Simulation summary

Co4NbTa (F-43m, cubic), ferromagnetic configuration by PBEsol → enthalpy of formation -0.23 eV/atom
wurtzite cadmium(II) sulfide (P63mc, hexagonal) by PBE → lowest q = 0 optical phonon frequency ν_opt (minus sign if imaginary) 43.06 1/cm